Ag2CdSiSe2S2 [C2, no. 5]
functional: r²SCAN
density: 5.04 g/cm³
energy above competing phases: 33 meV/atom
cohesive energy: 3.30 eV/atom

SrSb [P-62m], temperature: 300
functional: Boltzmann equation in the hybrid HSE06
mean width of the phonons, as a share of their frequency, at 300 K by the Boltzmann equation in HSE06: 1.54 %
share of the lattice thermal conductivity that is tunnelling between modes at 300 K by the Boltzmann equation in HSE06: 6.54 %